Computed values

HSE06+rVV10 on r2SCAN+rVV10 geometries gives lone cobalt atom on a free-standing one-layer 1H-MoSe2 membrane with a small pore of two neighbouring missing Se columns (remark: not checked against measurements; assumes that the spin changes freely; leaving the opening costs more) a penetration barrier through the sheet from the landing site of 1.85 eV and an energy barrier for passing through the monolayer from its lowest-energy site of 1.67 eV.
RPBE on rev-vdW-DF2 geometries gives one Nb atom on free-standing monolayer 1H-NbS2 with one S vacancy in the upper face (remark: not checked against measurements; a trap on the path costs more to leave) an Ea for penetration of the sheet from above, from the landing site of 1.25 eV and a ΔE‡ for upward passage through the sheet, relative to the landing site on the lower face of 1.54 eV.
RPBE on r2SCAN+rVV10 geometries gives single Li atom on suspended single-layer 1T-SnS2 with one V_S in the top face (remark: not checked against measurements) an Ea for penetration of the sheet from above, from the landing site of 1.11 eV and a ΔE‡ for upward passage through the sheet, relative to the landing site on the lower face of 1.75 eV.
rev-vdW-DF2 on r2SCAN+rVV10 geometries predicts that isolated Ir atom on a suspended pristine 1H-WSe2 monolayer (remark: not checked against measurements; a trap on the path costs more to leave) has a penetration barrier through the sheet from the landing site of 1.36 eV.
r2SCAN+rVV10 gives one Mn atom on unsupported monolayer h-BN with a di-vacancy defect (remark: not checked against measurements; leaving the opening costs more) a penetration barrier through the sheet from the landing site of 0.05 eV.
r2SCAN+rVV10 predicts that one ruthenium atom on free-standing graphene with a single carbon vacancy whose 3 rim atoms are replaced by nitrogen (remark: not checked against measurements) has a penetration barrier through the sheet from the landing site of 3.18 eV.
r2SCAN+rVV10 on rev-vdW-DF2 geometries predicts that isolated Pt atom on a suspended pristine 1H-NbS2 monolayer (remark: not checked against measurements; noisy, as this method makes the sheet falsely magnetic) has a penetration barrier through the sheet from the landing site of 2.38 eV and an energy barrier for passing through the monolayer from its lowest-energy site of 2.53 eV.
HSE06+rVV10 on r2SCAN+rVV10 geometries predicts that Mo adatom on freestanding 1H-MoS2 (monolayer) with a triple S-column vacancy around one ring (remark: not checked against measurements; leaving the opening costs more) has a penetration barrier through the sheet from the landing site of 1.89 eV.
RPBE on r2SCAN+rVV10 geometries predicts that a single Na atom on free-standing graphene with an N-doped divacancy (4 rim C atoms replaced by N) (remark: not checked against measurements; leaving the opening costs more) has a penetration barrier through the sheet from the landing site of 1.12 eV.
rev-vdW-DF2 on r2SCAN+rVV10 geometries gives one Ag atom on free-standing monolayer 1H-MoS2 with O in place of both S atoms of one column (remark: not checked against measurements) a penetration barrier through the sheet from the landing site of 5.96 eV.
rev-vdW-DF2 predicts that isolated Mg atom on a suspended pristine 1H-TaS2 monolayer (remark: not checked against measurements) has a penetration barrier through the sheet from the landing site of 4.23 eV.
r2SCAN+rVV10 gives one Rh atom on free-standing monolayer 1H-WS2 with one S vacancy in the upper face (remark: not checked against measurements) an Ea for penetration of the sheet from above, from the landing site of 5.66 eV and a ΔE‡ for upward passage through the sheet, relative to the landing site on the lower face of 3.63 eV.
HSE06+rVV10 on r2SCAN+rVV10 geometries predicts that isolated Cu atom on a suspended pristine 1H-WS2 monolayer (remark: not checked against measurements) has a penetration barrier through the sheet from the landing site of 4.62 eV.
HSE06+rVV10 on r2SCAN+rVV10 geometries predicts that one Nb atom on defect-free freestanding single-layer 1T-ZrS2 (remark: not checked against measurements) has a penetration barrier through the sheet from the landing site of 2.59 eV.
rev-vdW-DF2 on r2SCAN+rVV10 geometries gives Ir adatom on freestanding h-BN monolayer with a one-ring, six-atom pore, 6 rim atoms each bonded to one H (remark: not checked against measurements; the top is a crossing of two electronic states; a trap on the path costs more to leave; assumes that the spin changes freely; leaving the opening costs more; this method shows no barrier at that structure) a penetration barrier through the sheet from the landing site of -0.25 eV.
RPBE on r2SCAN+rVV10 geometries predicts that one W atom on free-standing monolayer 1H-MoS2 with a vacancy of one Mo and three of its S neighbours (cut from the upper face) (remark: not checked against measurements; leaving the opening costs more) has an Ea for penetration of the sheet from above, from the landing site of 0.12 eV and a ΔE‡ for upward passage through the sheet, relative to the landing site on the lower face of 0.37 eV.
r2SCAN+rVV10 gives one Pd atom on free-standing monolayer 1H-MoS2 with Re in place of one Mo (remark: not checked against measurements) a penetration barrier through the sheet from the landing site of 4.71 eV.
rev-vdW-DF2 on r2SCAN+rVV10 geometries predicts that one Li atom on free-standing monolayer 1H-WSe2 with one W vacancy (remark: not checked against measurements; a trap on the path costs more to leave; from below, a trap on the path costs more to leave; leaving the opening costs more) has an Ea for penetration of the sheet from above, from the landing site of 0.04 eV and a ΔE‡ for upward passage through the sheet, relative to the landing site on the lower face of 0.04 eV.
RPBE on r2SCAN+rVV10 geometries predicts that lone gallium adatom on suspended monolayer 1H-WS2 with one W and three of its coordinating S atoms missing, cut from the upper surface (remark: not checked against measurements; a trap on the path costs more to leave; from below, a trap on the path costs more to leave; leaving the opening costs more) has an Ea for penetration of the sheet from above, from the landing site of 0.64 eV and a ΔE‡ for upward passage through the sheet, relative to the landing site on the lower face of 0.60 eV.
RPBE on r2SCAN+rVV10 geometries gives single Mo atom on freestanding pristine graphene (remark: not checked against measurements; assumes that the spin changes freely) a penetration barrier through the sheet from the landing site of 6.62 eV.
rev-vdW-DF2 on r2SCAN+rVV10 geometries predicts that one Cd atom on defect-free freestanding single-layer 1T-ZrS2 (remark: not checked against measurements; may not be converged; assumes that the spin changes freely) has a penetration barrier through the sheet from the landing site of 3.90 eV.
RPBE on r2SCAN+rVV10 geometries predicts that Mg adatom on freestanding h-BN monolayer with a one-ring, six-atom pore, 6 rim atoms each bonded to one H (remark: not checked against measurements) has a penetration barrier through the sheet from the landing site of 1.86 eV.
RPBE on r2SCAN+rVV10 geometries gives one Ir atom adsorbed on 2% biaxially tensile-strained free-standing pristine graphene (remark: not checked against measurements) a penetration barrier through the sheet from the landing site of 6.69 eV.
RPBE on r2SCAN+rVV10 geometries gives lone silver adatom on suspended monolayer 1H-WSe2 with one W and three of its coordinating Se atoms missing, cut from the upper surface (remark: not checked against measurements; leaving the opening costs more) an Ea for penetration of the sheet from above, from the landing site of 0.26 eV and a ΔE‡ for upward passage through the sheet, relative to the landing site on the lower face of 0.18 eV.